Computed values

compound	space group	theory	result	expt.
BaHfB2O6	R-3	r2SCAN+rVV10	total magnetic moment per atom 0.0 μB per atom	-
Al5Ga2Zn2V3	P4mm	r2SCAN meta-GGA	total magnetic moment per atom 0.0 μB per atom	-
(011) InAcSi surface	Imma	r2SCAN meta-GGA	E_vac − EF 2.5 eV	-
(010) Ir5Th4Ba surface	Cmcm	DFT (PBE)	E_vac − EF 1.7 eV	-
cristobalite-like GeSe2	I-42d	HSE06 hybrid DFT	theoretical minimum direct band gap 2.71 eV	GeSe2 (P21/c): band gap = 2.5 eV (crystalline)
BeKSb	P63/mmc	r2SCAN+rVV10	enthalpy of formation -0.4 eV atom⁻¹	-
CaDyNi4	F-43m	r2SCAN meta-GGA	density 8.16 g/cm3; energy relative to competing phases 28 meV/atom; DOS at EF 1.04 per eV per atom	-
Cu2BaO2	I41/amd	the study of doping limits (r2SCAN, against HSE06's band edges)	p-type pinning energy relative to the VBM -0.35 eV; n-type doping limit below the CBM 1.03 eV	-